First-principles data

crystal; space group; case; theory; remark; mean in-plane normal stress in the tension-positive convention [GPa]
Au2In2Sb; P-3m1; -1% biaxial strain in the (0001) plane; GGA-PBEsol; -; -0.278
monoclinic ordered Ba₀.₂₅Ca₀.₇₅GeO₃; Pm; -3.6% biaxial strain in the (100) plane; GGA-PBEsol; -; -14.68
tetragonal V₇Rh; I4/mmm; -1% biaxial strain in the (001) plane; r²SCAN; -; -3.636
monoclinic ordered MoTe₁.₇₅Se₀.₂₅; Cm; -3.6% biaxial strain in the (100) plane; rev-vdW-DF2; -; -6.456
MoPd8; I4/mmm; +1.5% biaxial strain in the (001) plane, other dimensions held; r²SCAN; -; 5.759
rhombohedral ordered Ba₃Mo₀.₅W₀.₅O₆; R3̄; -2% biaxial strain in the (10-10) plane; r²SCAN; -; -2.356
rhombohedral ordered Sn₀.₁₈₇₅Ge₀.₇₅Si₀.₀₆₂₅; R3m; +1.6% biaxial strain in the (0001) plane; r2SCAN+rVV10; -; 2.257
D019 Fe₃Ge; P6₃/mmc; -1.2% biaxial strain in the (0001) plane; GGA-PBEsol; -; -5.402
In2AlN2As; P3m1; +2% biaxial strain in the (0001) plane, other dimensions held; GAM; -; 3.263
L12-ordered Au₃Cu; -; -2% biaxial strain in the (111) plane; r²SCAN; -; -4.015
ZrTa2Fe3; P4/mmm; +2.4% biaxial strain in the (001) plane; GGA-PBEsol; -; 7.109
monoclinic OsRuRh₈; P2/m; -3% biaxial strain in the (100) plane; r²SCAN; -; -22.84
orthorhombic Ba₂ZnAl; Imm2; -1.5% biaxial strain in the (100) plane; optB88-vdW; -; -0.943
tetragonal indium bismuthide; P4/nmm; -1.2% biaxial strain in the (100) plane; r²SCAN; -; -0.445
trigonal Co₃Pt₂; P3̄m1; +0.75% biaxial strain in the (0001) plane; GGA-PBEsol; -; 3.804
Cd2Zn3Ga3; R32; +2% biaxial strain in the (0001) plane; GGA-PBEsol; -; 0.413
NaSbS2; C2/m; +3% biaxial strain in the (001) plane; r²SCAN; -; 2.203
cubic FeZn₆; Fm3̄m; +2% biaxial strain in the (111) plane; GGA-PBEsol; -; 4.028
tetragonal SmPt₂Zn₂; P4/mmm; +0.8% biaxial strain in the (110) plane; SevenNet-0 (machine-learned potential); doubtful: it relaxed to a cell whose proportions differ from the given one's by over 8%; 1.005
tetragonal SnPbSeTe; P4/nmm; +1.5% biaxial strain in the (001) plane, other dimensions held; r2SCAN+rVV10; -; 1.881
tetragonal HfFeAl₅; P4/mmm; -2.4% biaxial strain in the (110) plane; r²SCAN; -; -6.474
tetragonal Y₂ZrIr₃; P4/mmm; +2% biaxial strain in the (001) plane, other dimensions held; GGA-PBEsol; -; 6.135
orthorhombic HgPb₃Se₂Te₂; Cmmm; -1.2% biaxial strain in the (010) plane; GGA-PBEsol; -; -1.697
orthorhombic ordered In₀.₈Ga₀.₂As₀.₂Sb₀.₈; Imm2; -0.8% biaxial strain in the (001) plane; GGA-PBEsol; -; -0.530